{"formula": "zinc-blende aluminum arsenide", "case": "C_i defect", "xc": "r2SCAN with HSE06 band edges", "remark": "a lower state may be missing; a charge may not be stable", "charge-state transition level (0/−) referenced to the VBM [eV]": 1.55, "charge-state transition level (0/−) under the CBM [eV]": 0.54, "charge-state transition level (−/2−) referenced to the VBM [eV]": 1.74, "charge-state transition level (−/2−) under the CBM [eV]": 0.35}
{"formula": "Cl on Zr's site in free-standing monolayer ZrNCl (β)", "xc": "r2SCAN+rVV10", "remark": "the same atoms are lower as another defect; such values missed their lab check", "charge-state transition level (−/2−) referenced to the VBM [eV]": 2.35, "charge-state transition level (−/2−) under the CBM [eV]": -0.16, "vacuum-aligned ε(-1/-2) [eV]": -4.60}
{"formula": "θ-alumina", "case": "V_O-F_O complex, lowest-energy structure taken separately for each charge", "xc": "r2SCAN", "remark": "its two charges lie on unlike sites or axes; not checked against measurements", "charge-state transition level (0/−) referenced to the VBM [eV]": 5.16, "rate of change with pressure of E_T − E_V for the (0/-1) level [meV/GPa]": 12, "∂(E_CBM − ε(0/-1))/∂P [meV/GPa]": 33}
{"formula": "monoclinic hafnium oxide", "sg": "P2_1/c", "case": "V_O-F_O complex, at O sites with 4 Hf neighbors (average 2.20 Å) and 3 Hf neighbors (average 2.08 Å), spin moment 1 μB in the 0 charge state and 0 μB in the -1 charge state", "xc": "HISS", "remark": "this method missed its lab check", "charge-state transition level (0/−) referenced to the VBM [eV]": 6.13, "charge-state transition level (0/−) under the CBM [eV]": 0.44}
{"formula": "2H-molybdenum disulfide", "sg": "P6_3/mmc", "case": "Y_Mo defect", "xc": "DD-RSH-CAM", "remark": "a charge may not be stable; this method missed its lab check", "charge-state transition level (2−/3−) referenced to the VBM [eV]": 1.45, "charge-state transition level (2−/3−) under the CBM [eV]": 0.02}
{"formula": "4H-silicon carbide", "case": "Na_C defect, site 2b, first coordination shell 4 × Si, average site–Si distance 1.88 Å", "xc": "DD-RSH-CAM", "charge-state transition level (3+/2+) referenced to the VBM [eV]": 1.27, "charge-state transition level (3+/2+) under the CBM [eV]": 2.06, "charge-state transition level (2+/+) referenced to the VBM [eV]": 1.72, "charge-state transition level (2+/+) under the CBM [eV]": 1.62}
{"formula": "interstitial Ru in a-Si:H with 10 at.% H", "case": "averaged over the lowest-energy site in each cell", "xc": "HSE06 on r2SCAN geometries", "remark": "not checked against measurements; a learned potential made the glass; an electronic state is unsure; charge or spin leaves the guest in some cells", "charge-state transition level (+/0) referenced to the VBM [eV]": 0.18}
{"formula": "wurtzite GaN", "sg": "P63mc", "case": "Ru on Ga's site, net spin 1 μB at charge +2 and 0 μB at charge +1", "xc": "HSE06", "charge-state transition level (2+/+) referenced to the VBM [eV]": 0.47, "charge-state transition level (2+/+) under the CBM [eV]": 2.74}